Computed values

With r2SCAN molecular dynamics, we obtain for one impact of a neutral 25 eV Ne atom on monoclinic HfO₂(1̄11) after fluorination to a coverage of 18.3 F/nm² (incident along the normal, on a line that passes 1.14 Å from F 1.0 Å above the top and 1.30 Å from Hf 0.5 Å below the top, slab at 0 K, at the moment of the greatest force on the projectile) (remark: one trajectory, not a mean) an instantaneous force on the projectile of 22.3 eV/Å, a separation between the projectile and its nearest F neighbour of 1.48 Å, a height of the topmost host atom minus that of the projectile of -1.57 Å and a projectile kinetic energy of 17.39 eV.
Calculations on one impact of a neutral 25 eV Ar atom on α-quartz SiO2(0001) with 9.7 geminal silanols per nm², after adding 5.6 HF per nm² (incident along the normal, aimed at a point 0.1 Å from the highest Si atom, on a line that passes 0.63 Å from O 3.1 Å above the top and 0.63 Å from H 2.6 Å above the top, slab at 0 K, at the moment of the greatest force on the projectile) with r2SCAN molecular dynamics (remark: one trajectory, not a mean) yield an instantaneous force on the projectile of 22.1 eV/Å, a separation between the projectile and its nearest O neighbour of 1.69 Å and a height of the topmost host atom minus that of the projectile of -4.35 Å.
Calculations on one impact of a neutral 5 eV F atom on Si(100)-(2×1):F with one F per dimer Si atom (incident along the normal, aimed at a point 0.1 Å from the highest Si atom, on a line that passes 0.59 Å from F 1.5 Å above the top and 0.10 Å from Si at the top, slab at 0 K, at the moment of the greatest force on the projectile) with r2SCAN molecular dynamics (remark: one trajectory, not a mean) yield an instantaneous force on the projectile of 11.6 eV/Å, a separation between the projectile and its nearest Si neighbour of 1.40 Å and a height of the topmost host atom minus that of the projectile of -1.59 Å.